{"formula": "bare β-Si3N4(0001)", "case": "surface N atom (bonded to H and 2 Si; 0.3 Å below the adsorbate-free surface's top heavy atom) beside reacted SiMe3Cl (split into C3H8Si (on N and Si), H (on N) and Cl (on Si)), coverage 0.67 per nm²", "xc": "r²SCAN on r²SCAN+rVV10 geometries", "remark": "the surface is metastable, as it has a lower form; other products may be lower", "Bader charge on N in the ground state [e]": -1.97, "atoms-in-molecules (AIM) charge on N with the core vacancy present and its charge counted [e]": -1.56}
{"formula": "peracetic acid-mediated oxidation of the Ge–H bond of GeH2(SiH3)-H (a molecular model of SiGe) in water", "case": "oxidation in a single elementary step, 1 molar etchant, 3 more waters included explicitly", "xc": "ωB97M-V/SMD//B3LYP-D4", "remark": "this method missed its lab check; B3LYP-D4 and ωB97M-V disagree, so the saddle may be misplaced; probably too high, as this functional overestimates saddles with a long O-O bond; ωB97M-V's barriers for Ge and SiGe are far above those from measured etch rates", "effective activation Gibbs energy at 25 °C (maximum rise above the lowest preceding minimum, reactants included) [kJ/mol]": 133.9, "log10 of the per-bond transition state theory rate in s⁻¹ at 25 °C in 1 M etchant": -10.7, "log k2 (Eyring, per bond, k2 in M⁻¹ s⁻¹, 25 °C, infinite dilution)": -10.7}
{"formula": "BuNH2 adsorbed on dried amorphous SiO2, with strained, exposed Si and 1.4 free OH per nm²", "case": "adsorbed without dissociation, 0.69/nm²", "xc": "r²SCAN+rVV10", "remark": "one small patch, and a learned potential made the glass; the surface is metastable, as it has a lower form", "Q_Bader(adsorbate), net [e]": 0.08, "E_vac(after adsorption) − E_vac(before adsorption) [eV]": -1.01}
{"formula": "(112) facet of tetragonal WSi2, Si-terminated, with adsorbed CHC", "case": "1.24 nm² surface supercell", "xc": "rev-vdW-DF2", "remark": "the surface itself rearranges; a forced packing, past saturation", "work function at an adsorbate density of 13.7 nm⁻² [eV]": 3.19, "Bader net charge per adsorbed species (mean) at 13.7/nm² [e]": -1.61, "work function at an adsorbate density of 14.5 nm⁻² [eV]": 3.27, "Bader net charge per adsorbed species (mean) at 14.5/nm² [e]": -1.39}